{"formula": "Cu2K2S4Th", "sg": "C2/m, monoclinic", "xc": "DFT-r2SCAN", "compression modulus [GPa]": 41}
{"formula": "chalcopyrite AgGaSe2", "xc": "perturbation theory (r²SCAN)", "ε∞ used in AMSET": 7.7}
{"formula": "GaO6Sc3", "sg": "R-3, rhombohedral", "xc": "phonons at Γ and the response to a field (r²SCAN)", "static relative permittivity supplied to AMSET": 13.9, "effective phonon energy for polar optical scattering [meV]": 85}
{"formula": "In2NSr4", "sg": "I41/amd, tetragonal", "xc": "DFT-r2SCAN", "vF (rms) [10⁵ m/s]": 3.22, "ħω_p,a [eV]": 2.39, "ħω_p,b [eV]": 2.39, "ħω_p,c [eV]": 1.07}
{"formula": "Ta3GaSi", "sg": "Pmc21", "case": "spin-orbit: if heavy", "xc": "the Boltzmann equation for a metal (on r²SCAN's electron-phonon coupling, with PBEsol's spin-orbit correction)", "intrinsic (phonon-limited) resistivity ρe-ph at T = 300 K (r²SCAN plus SOC correction, if any) [μΩ cm]": 40.64, "intrinsic (phonon-limited) resistivity along the easy transport direction at 300 K [μΩ cm]": 36.52, "ρ_max/ρ_min over crystal directions": 1.22, "electron mean free path λ at 300 K (r2SCAN, with any SOC correction) [nm]": 9.6, "Drude relaxation time at 300 K (r2SCAN, with any spin-orbit correction) [fs]": 20.0, "300 K resistivity of 8-nm-wide square nanowires from r2SCAN, corrected for spin-orbit interaction where applicable [μΩ cm]": 73.2}
{"formula": "Ca3Bi4", "sg": "Fdd2", "case": "(331) surface", "xc": "DFT-r2SCAN", "γ_surf [J/m^2]": 0.47}
{"formula": "LaO9Ta3", "sg": "Pnma, orthorhombic", "xc": "DFT-HSE06", "net spin moment [μ_B/atom]": 0.00}
{"formula": "double perovskite Cs2F6InK", "xc": "DFT-r2SCAN", "calculated minimum direct band gap [eV]": 6.69}
{"formula": "ScTe2", "sg": "P-3m1, trigonal", "case": "temperature: 300", "xc": "r²SCAN+rVV10", "remark": "without scattering by electrons; metallic, and in good metals electrons carry most of the heat; the lattice part leaves out scattering by electrons, so may be too high", "lattice thermal conductivity along the most conductive direction at 300 K (BTE, r2SCAN) [W/m·K]": 6.67, "lattice contribution to the thermal conductivity at 300 K (directional average, single isotope per element, r2SCAN + BTE) [W/m·K]": 5.03, "lattice thermal conductivity along the a axis at 300 K from the Boltzmann transport equation with r2SCAN [W/m·K]": 6.67, "BTE-calculated b-direction phonon thermal conductivity κph at 300 K in r2SCAN [W/m·K]": 6.67, "lattice thermal conductivity κL in the c direction at 300 K from the phonon BTE with the r2SCAN functional [W/m·K]": 1.46}
{"formula": "Er5Pt2Tl4", "sg": "Pbam", "case": "(010) surface", "xc": "DFT-r2SCAN", "γ_surf [J/m^2]": 1.09}
{"formula": "MgO4Zn3", "sg": "Pmn21, orthorhombic", "xc": "DFT-r2SCAN", "density ρ [g/cm^3]": 5.00, "energy above the convex hull of competing phases [meV per atom]": 24, "cohesive energy [eV atom⁻¹]": 4.13}
{"formula": "Ca4GeN4", "sg": "P21/c, monoclinic", "xc": "DFT-r2SCAN", "cell volume per atom [A^3/atom]": 15.4}